DFT results

compound & system & theory & remark & result \\
\hline
baddeleyite (ZrO$_2$) & Hf$_{\mathrm{Zr}}$-Y$_{\mathrm{Zr}}$, charge +1, spin 1, about C1 symmetry, nucleus: Y with 7 O at 2.17 to 2.37 Å, part of the defect, 2.37 Å from the atom with the most spin & r2SCAN on HSE06 geometries & the isotropic part lacks core polarization & ⁸⁹Y isotropic hyperfine coupling constant 2.72 MHz; ⁸⁹Y dipolar hyperfine coupling constant T (A∥ = A$_{iso}$ + 2T) -0.24 MHz \\
cubic ZnS & point defect Bi$_{\mathrm{Zn}}$, atoms exchanged with reservoirs of the pure elements & r2SCAN with HSE06 band edges & not checked against measurements & formation energy ΔE$_f$ with the Fermi level at the center of the bandgap 2.92 eV; thermodynamically stable charge state at E$_F$ = E$_{VBM}$ + E$_g$/2 1 e \\